Simulation summary

Q: What does LAK with a full core hole on r2SCAN geometries give for an O atom (neighbours In at 2.06 Å (which has 4 O), In at 2.07 Å (4 O), In at 2.17 Å (6 O); 2.48 Å from the defect) at an O vacancy (charge +2; the missing O was bonded to 3 In; nearest metals In at 2.1 Å, In at 2.2 Å, In at 2.4 Å, Ga at 3.2 Å and In at 3.3 Å) in amorphous InGaZnO4 (remark: such values missed their lab check; a learned potential made the glass)?
A: The O K-edge XAS onset shift vs. the same atom in the defect-free structure is -0.11 eV and the centre-of-gravity shift of the O K-edge absorption spectrum with respect to the same atom in the defect-free cell is -0.22 eV.

Q: What does r2SCAN with half a core hole give for an O atom (of a hydroxyl; neighbours Ga at 1.87 Å (which has 5 O), In at 2.19 Å (6 O); H at 1.040 Å; 1.04 Å from the defect) at interstitial H (charge +1; as a hydroxyl; nearest metals Ga at 2.3 Å, Ga at 2.5 Å, In at 2.5 Å, Ga at 2.6 Å and Ga at 3.0 Å) in amorphous In-Ga oxide (In:Ga = 1:5) (remark: such values missed their lab check; a learned potential made the glass)?
A: The O K-edge XAS onset shift vs. the same atom in the defect-free structure is 0.58 eV and the centre-of-gravity shift of the O K-edge absorption spectrum with respect to the same atom in the defect-free cell is 1.35 eV.